Calculated properties

crystal; space group; case; functional; remark; result
copper molybdate-III; -; (010)-oriented surface, 14.5 Å slab; DFT-HSE06; not the ground state; surface energy γ 0.63 J m-2
Al2Cu; P21/m; (010)-oriented surface, 8.4 Å slab; DFT-r2SCAN; -; "mean nearest-neighbour distance 2.560 Å; height difference between the highest and lowest nuclei in the film 7.028 Å; shortest interatomic distance 2.484 Å"
Nb2Ir2In; P4/mbm; (100)-oriented surface, 11.5 Å slab; DFT (LDA); -; work function Φ 4.51 eV
Nb4Ru5Zn; P4/mmm; -; DFT-r2SCAN; -; mean density of states in a window of roughly ±0.4 eV centred on E_F 0.965 states/eV per atom
ZrTi6Ge4; R-3m; (0001) surface, 14.0 Å film; DFT-HSE06; doubtful: it includes the strain energy of another functional's geometry; surface energy γ 1.93 J m-2
Y3Fe2B2N3; I4/mmm; (100)-oriented surface, 5.1 Å slab; DFT-r2SCAN; doubtful: it includes the strain energy of another functional's geometry; surface energy γ 2.38 J m-2
PdAu2In; I-4m2; Mg_In, 1 of 8 replaced; r²SCAN+SOC; -; mean density of states in a window of roughly ±0.4 eV centred on E_F 0.325 states/eV per atom
SrInClBr2; P21/m; (010)-oriented surface, 7.1 Å slab; DFT-HSE06; -; EA 1.93 eV
TaNbMo2; P4/mmm; Hf substituting for Ta, 1 in 8; DFT-PBEsol; -; mean density of states in a window of roughly ±0.4 eV centred on E_F 0.717 states/eV per atom
CaAu2Zn5; Immm; (100)-oriented surface, 9.5 Å slab; SevenNet-l3i5 (machine-learned potential); -; surface energy γ 0.69 J m-2
AgBrCl; -; isolated sheet; DFT-HSE06; doubtful: the run may have ended in a false, metastable or unconverged electronic or spin state; mean density of states in a window of roughly ±0.4 eV centred on E_F 0.704 states/eV per atom
AuRhO2; P63/mmc; Au_i^0, 32-atom simulation cell, with respect to the elemental phases; DFT-r2SCAN; -; E_form 6.10 eV
rock salt potassium hydride; -; V_H^0, supercell of 32 atoms; PBE0@PBE; -; "calculated widest DOS gap near the Fermi level E_F 2.813 eV; calculated HOMO-LUMO energy gap ΔE_HL 1.753 eV; total magnetization of the cell 1 μ_B; largest local spin magnetic moment μ_spin 0.010 μ_B"
double perovskite Sr2YSbO6; -; Cl_O (site 3 of 3), 1 of 24 replaced; DFT-HSE06; -; "lattice constant a 5.872 Å; lattice parameter b 5.988 Å; lattice constant c 10.13 Å; mean distance between the dopant and its 2 nearest neighbours 2.538 Å; relative change in mean atomic volume 3.859 %"
MgGa2; P63/mmc; (0001) surface, 13.6 Å film; optB86b-vdW; doubtful: it includes the strain energy of another functional's geometry; surface energy γ 1.35 J m-2
LaAuSTe; R-3m; isolated sheet, thickness 1 layer; HSE06+D3(BJ); doubtful: it includes the strain energy of another functional's geometry; formation enthalpy -1.28 eV atom⁻¹